reaction [Ni(H₂O)₆]²⁺ + C₃H₅NO₂S²⁻ ⇌ [Ni(C₃H₅NO₂S)(H₂O)₃] + 3 H₂O in aqueous solution, ligand, in any protonation state: L-cysteinate
functional: ωB97M-V/SMD//B3LYP-D4 with 12 explicit outer waters
remark: this method missed its lab check; the method's mean absolute error on like measurements is 1.8 log units
log10 of the binding constant at 25 °C: 14.8
standard Gibbs energy of reaction at 25 °C: -84.7 kJ/mol

binding of C₆H₄O₂²⁻ to [Bi(H₂O)₈]³⁺ in water to give [Bi(C₆H₄O₂)(H₂O)₃]⁺ and 5 H₂O, ligand, in any protonation state: catecholate
functional: ωB97M-V/SMD//B3LYP-D4 with 12 explicit outer waters
remark: this method missed its lab check; the method's mean absolute error on like measurements is 1.8 log units
log10 of the binding constant at 25 °C: 22.4
standard Gibbs energy of reaction at 25 °C: -127.7 kJ/mol

binding of Cl⁻ to [ZnCl₃(H₂O)]⁻ in water to give [ZnCl₄]²⁻ and H₂O
functional: ωB97M-V/SMD//B3LYP-D4 with no outer waters
remark: this method missed its lab check; the method's mean absolute error on like measurements is 8.1 log units
log10 of the binding constant at 25 °C: 5.1
standard Gibbs energy of reaction at 25 °C: -29.3 kJ/mol

[Ca(H₂O)₈]²⁺ + HPO₄²⁻ = [Ca(HPO₄)(H₂O)₇] + H₂O (aqueous), ligand, in any protonation state: phosphate
functional: PBE0-D3(BJ)/SMD//B3LYP-D4 with 12 explicit outer waters
remark: the same calculation in ωB97M-V/SMD missed its lab check; the method's mean absolute error on like measurements is 2.2 log units
log10 of the binding constant at 25 °C: 6.1

aqueous-phase ligand substitution step [Mn(NH₃)₄(H₂O)₂]²⁺ + NH₃ ⇄ [Mn(NH₃)₅(H₂O)]²⁺ + H₂O
functional: ωB97M-V/SMD//B3LYP-D4 with 12 explicit outer waters
remark: this method missed its lab check; the method's mean absolute error on like measurements is 1.8 log units
log10 of the binding constant at 25 °C: 0.4
standard Gibbs energy of reaction at 25 °C: -2.4 kJ/mol

CH₂N₅⁻ binding to [Co(H₂O)₆]³⁺ in water (giving [Co(CH₂N₅)(H₂O)₅]²⁺ + H₂O), ligand, in any protonation state: 5-aminotetrazolate
functional: ωB97M-V/SMD//B3LYP-D4 with 12 explicit outer waters
remark: this method missed its lab check; the method's mean absolute error on like measurements is 1.8 log units; a ligand is largely a radical, so the oxidation state is only formal
log10 of the binding constant at 25 °C: 10.9
standard Gibbs energy of reaction at 25 °C: -62.5 kJ/mol

the aqueous equilibrium [InF2(H2O)4]⁺ + F⁻ ⇌ [InF3(H2O)4]
functional: PBE0-D3(BJ)/SMD//B3LYP-D4 with no outer waters
remark: the same calculation in ωB97M-V/SMD missed its lab check; the method's mean absolute error on like measurements is 8.8 log units; a structure keeps a stray imaginary mode
log10 of the binding constant at 25 °C: 12.3

NO₃⁻ binding to [Y(H₂O)₈]³⁺ in water (giving [Y(NO₃)(H₂O)₇]²⁺ + H₂O), ligand, in any protonation state: nitrate
functional: r2SCAN-D4/SMD//B3LYP-D4 with no outer waters
remark: the same calculation in ωB97M-V/SMD missed its lab check; the method's mean absolute error on like measurements is 8.8 log units
log10 of the binding constant at 25 °C: 2.4

aqueous-phase ligand substitution step [Co(H₂O)₆]²⁺ + C₃H₄N₂ ⇄ [Co(C₃H₄N₂)(H₂O)₅]²⁺ + H₂O, ligand, in any protonation state: pyrazole
functional: r2SCAN-D4/SMD//B3LYP-D4 with 12 explicit outer waters
remark: the same calculation in ωB97M-V/SMD missed its lab check; the method's mean absolute error on like measurements is 1.9 log units
log10 of the binding constant at 25 °C: 3.2

binding of F⁻ to [RuF₄(H₂O)₂]⁻ in water to give [RuF₅(H₂O)]²⁻ and H₂O
functional: ωB97M-V/SMD//B3LYP-D4 with no outer waters
remark: this method missed its lab check; the method's mean absolute error on like measurements is 8.1 log units
log10 of the binding constant at 25 °C: 7.2
standard Gibbs energy of reaction at 25 °C: -41.3 kJ/mol

aqueous-phase ligand substitution step [Ni(H₂O)₆]²⁺ + NH₂OH ⇄ [Ni(NH₂OH)(H₂O)₅]²⁺ + H₂O, ligand, in any protonation state: hydroxylamine
functional: PBE0-D3(BJ)/SMD//B3LYP-D4 with 12 explicit outer waters
remark: the same calculation in ωB97M-V/SMD missed its lab check; the method's mean absolute error on like measurements is 2.2 log units
log10 of the binding constant at 25 °C: 3.9

binding of the C₂H₄NO₂⁻ anion to [Ce(C₂H₄NO₂)(H₂O)₇]²⁺ yielding [Ce(C₂H₄NO₂)₂(H₂O)₅]⁺ + 2 H₂O in water, ligand, in any protonation state: glycinate
functional: PBE0-D3(BJ)/SMD//B3LYP-D4 with 12 explicit outer waters
remark: the same calculation in ωB97M-V/SMD missed its lab check; the method's mean absolute error on like measurements is 2.2 log units
log10 of the binding constant at 25 °C: 3.8

aqueous-phase ligand exchange [Cu(C₂O₄)(H₂O)₄] + C₂O₄²⁻ → [Cu(C₂O₄)₂(H₂O)]²⁻ + 3 H₂O, ligand, in any protonation state: oxalate
functional: ωB97M-V/SMD//B3LYP-D4 with no outer waters
remark: this method missed its lab check; the method's mean absolute error on like measurements is 8.1 log units
log10 of the binding constant at 25 °C: 14.2
standard Gibbs energy of reaction at 25 °C: -81.3 kJ/mol

complex formation in water (C₅HF₆O₂⁻ + [Ga(H₂O)₆]³⁺ ⇌ [Ga(C₅HF₆O₂)(H₂O)₄]²⁺ + 2 H₂O), ligand, in any protonation state: hexafluoroacetylacetonate
functional: r2SCAN-D4/SMD//B3LYP-D4 with 12 explicit outer waters
remark: the same calculation in ωB97M-V/SMD missed its lab check; the method's mean absolute error on like measurements is 1.9 log units
log10 of the binding constant at 25 °C: 1.5

complex formation in water (C₆H₅O₃⁻ + [Fe(H₂O)₆]³⁺ ⇌ [Fe(C₆H₅O₃)(H₂O)₄]²⁺ + 2 H₂O), ligand, in any protonation state: maltolate
functional: PBE0-D3(BJ)/SMD//B3LYP-D4 with 12 explicit outer waters
remark: the same calculation in ωB97M-V/SMD missed its lab check; the method's mean absolute error on like measurements is 2.2 log units
log10 of the binding constant at 25 °C: 15.0

aqueous-phase ligand substitution step [Zn(H₂O)₆]²⁺ + CH₅N ⇄ [Zn(CH₅N)(H₂O)₅]²⁺ + H₂O, ligand, in any protonation state: methylamine
functional: ωB97M-V/SMD//B3LYP-D4 with 12 explicit outer waters
remark: this method missed its lab check; the method's mean absolute error on like measurements is 1.8 log units
log10 of the binding constant at 25 °C: 4.2
standard Gibbs energy of reaction at 25 °C: -23.9 kJ/mol

C₃H₃N₂⁻ binding to [Ga(H₂O)₆]³⁺ in water (giving [Ga(C₃H₄N₂)(OH)(H₂O)₄]²⁺ + H₂O), ligand, in any protonation state: imidazole
functional: ωB97M-V/C-PCM//B3LYP-D4 with no outer waters
remark: the same calculation in ωB97M-V/SMD missed its lab check
log10 of the binding constant at 25 °C: 37.8

reaction of [Fe(H₂O)₆]³⁺ with C₃H₄N₂ in water to yield [Fe(C₃H₄N₂)(H₂O)₅]³⁺ and H₂O, ligand, in any protonation state: imidazole
functional: PBE0-D3(BJ)/SMD//B3LYP-D4 with no outer waters
remark: the same calculation in ωB97M-V/SMD missed its lab check; the method's mean absolute error on like measurements is 8.8 log units
log10 of the binding constant at 25 °C: 6.5

reaction [Zn(H₂O)₆]²⁺ + C₄H₅NO₄²⁻ ⇌ [Zn(C₄H₅NO₄)(H₂O)₃] + 3 H₂O in aqueous solution, ligand, in any protonation state: iminodiacetate
functional: r2SCAN-D4/SMD//B3LYP-D4 with 12 explicit outer waters
remark: the same calculation in ωB97M-V/SMD missed its lab check; the method's mean absolute error on like measurements is 1.9 log units; a structure keeps a stray imaginary mode
log10 of the binding constant at 25 °C: 14.8

complex formation in water (HO₂⁻ + [La(H₂O)₉]³⁺ ⇌ [La(HO₂)(H₂O)₇]²⁺ + 2 H₂O), ligand, in any protonation state: peroxide
functional: r2SCAN-D4/SMD//B3LYP-D4 with 12 explicit outer waters
remark: the same calculation in ωB97M-V/SMD missed its lab check; the method's mean absolute error on like measurements is 1.9 log units
log10 of the binding constant at 25 °C: 3.8

complex formation in water (C₂H₃O₂⁻ + [Y(H₂O)₈]³⁺ ⇌ [Y(C₂H₃O₂)(H₂O)₆]²⁺ + 2 H₂O), ligand, in any protonation state: acetate
functional: LC-ωPBE-D3(BJ)/SMD//B3LYP-D4 with no outer waters
remark: the same calculation in ωB97M-V/SMD missed its lab check; the method's mean absolute error on like measurements is 8.8 log units
log10 of the binding constant at 25 °C: 8.1

[Cd(H₂O)₇]²⁺ + C₃H₂O₄²⁻ = [Cd(C₃H₂O₄)(H₂O)₆] + H₂O (aqueous), ligand, in any protonation state: malonate
functional: r2SCAN-D4/SMD//B3LYP-D4 with 12 explicit outer waters
remark: the same calculation in ωB97M-V/SMD missed its lab check; the method's mean absolute error on like measurements is 1.9 log units
log10 of the binding constant at 25 °C: 2.7

reaction [Zn(H₂O)₆]²⁺ + C₆H₄O₂²⁻ ⇌ [Zn(C₆H₄O₂)(H₂O)₄] + 2 H₂O in aqueous solution, ligand, in any protonation state: catecholate
functional: r2SCAN-D4/SMD//B3LYP-D4 with 12 explicit outer waters
remark: the same calculation in ωB97M-V/SMD missed its lab check; the method's mean absolute error on like measurements is 1.9 log units
log10 of the binding constant at 25 °C: 11.6

reaction of [Fe(H₂O)₆]³⁺ with C₆H₅N₃ in water to yield [Fe(C₆H₅N₃)(H₂O)₅]³⁺ and H₂O, ligand, in any protonation state: benzotriazole
functional: r2SCAN-D4/SMD//B3LYP-D4 with 12 explicit outer waters
remark: the same calculation in ωB97M-V/SMD missed its lab check; the method's mean absolute error on like measurements is 1.9 log units
log10 of the binding constant at 25 °C: 0.0

binding of the H₃SiO₄⁻ anion to [Pb(H₂O)₆]²⁺ yielding [Pb(H₃SiO₄)(H₂O)₃]⁺ + 3 H₂O in water, ligand, in any protonation state: silicate
functional: PBE0-D3(BJ)/SMD//B3LYP-D4 with 12 explicit outer waters
remark: the same calculation in ωB97M-V/SMD missed its lab check; the method's mean absolute error on like measurements is 2.2 log units
log10 of the binding constant at 25 °C: 4.8

[Sn(NH₃)₄]²⁺ + NH₃ = [Sn(NH₃)₅]²⁺ (aqueous)
functional: PBE0-D3(BJ)/SMD//B3LYP-D4 with no outer waters
remark: the same calculation in ωB97M-V/SMD missed its lab check; the method's mean absolute error on like measurements is 8.8 log units
log10 of the binding constant at 25 °C: -1.9

binding of the C₆H₅O₃⁻ anion to [Ni(H₂O)₆]²⁺ yielding [Ni(C₆H₅O₃)(H₂O)₄]⁺ + 2 H₂O in water, ligand, in any protonation state: maltolate
functional: ωB97M-V/SMD//B3LYP-D4 with no outer waters
remark: this method missed its lab check; the method's mean absolute error on like measurements is 8.1 log units
log10 of the binding constant at 25 °C: 16.0
standard Gibbs energy of reaction at 25 °C: -91.1 kJ/mol

complexation reaction [MoF₆(H₂O)] + F⁻ ⇌ [MoF₇]⁻ + H₂O in aqueous solution
functional: ωB97M-V/SMD//B3LYP-D4 with 12 explicit outer waters
remark: this method missed its lab check; the method's mean absolute error on like measurements is 1.8 log units
log10 of the binding constant at 25 °C: 4.4
standard Gibbs energy of reaction at 25 °C: -24.9 kJ/mol

C₇H₅O₂⁻ binding to [Al(H₂O)₆]³⁺ in water (giving [Al(C₇H₅O₂)(H₂O)₅]²⁺ + H₂O), ligand, in any protonation state: benzoate
functional: ωB97M-V/SMD//B3LYP-D4 with 12 explicit outer waters plus a DLPNO-CCSD(T) correction found without them
remark: the same calculation in ωB97M-V/SMD missed its lab check; the method's mean absolute error on like measurements is 2.3 log units
log10 of the binding constant at 25 °C: 3.3

reaction of [Co(NH₃)(H₂O)₅]³⁺ with NH₃ in water to yield [Co(NH₃)₂(H₂O)₄]³⁺ and H₂O
functional: ωB97M-V/C-PCM//B3LYP-D4 with no outer waters
remark: the same calculation in ωB97M-V/SMD missed its lab check
log10 of the binding constant at 25 °C: 12.4

binding of the C₂H₂N₃⁻ anion to [Sn(H₂O)₅]²⁺ yielding [Sn(C₂H₃N₃)(OH)(H₂O)₂]⁺ + 2 H₂O in water, ligand, in any protonation state: 1,2,4-triazole
functional: DLPNO-CCSD(T)/CBS//B3LYP-D4 plus ωB97M-V/SMD solvation with no outer waters
remark: the same calculation in ωB97M-V/SMD missed its lab check; the method's mean absolute error on like measurements is 9.5 log units
log10 of the binding constant at 25 °C: 16.7

[Pb(NH₃)₅]²⁺ + NH₃ = [Pb(NH₃)₆]²⁺ (aqueous)
functional: r2SCAN-D4/SMD//B3LYP-D4 with no outer waters
remark: the same calculation in ωB97M-V/SMD missed its lab check; the method's mean absolute error on like measurements is 8.8 log units
log10 of the binding constant at 25 °C: -2.7